First-principles data

Within harmonic transition-state theory on r2SCAN+rVV10//rev-vdW-DF2, the decomposition step of surface-bound cyclic C(CC)CHCHCHCHCH to cyclic C(CC)CCHCHCHCH plus adsorbed H on Ru(10-15) (remark: the same calculation in rev-vdW-DF2 missed its lab check on barriers) is found to have a log10 of the forward rate constant in s⁻¹ (200 °C) of 6.5, a log10 of the forward rate constant in s⁻¹ (300 °C) of 7.6, a log10 of the forward rate constant in s⁻¹ (400 °C) of 8.4 and a log10 of the backward rate constant in s⁻¹ (300 °C, per site at unit coverages) of 6.6.